{"formula": "amorphous GeSe2", "case": "reaction Se-Se + HF → Se-F + H-Se of one molecule with one Se-Se bond, at one 2.31 Å bond picked as typical, with the attacked Se bonded to 1 Se and 1 Ge, and the leaving Se to 1 Se and 1 Ge at an angle of 100° to the bond", "xc": "transition-state theory on r²SCAN+rVV10", "remark": "not checked against measurements; a learned potential made the glass; may be several orders of magnitude too high; the attacked bond doesn't fully break; no tunnelling or back reaction", "common logarithm of the rate constant in s⁻¹ at T = 25 °C, given a molecule neighboring the bond": -23.8, "log10 of the reaction rate per bond in s⁻¹ at 25 °C, in equilibrium with the gas at 1 bar": -23.9}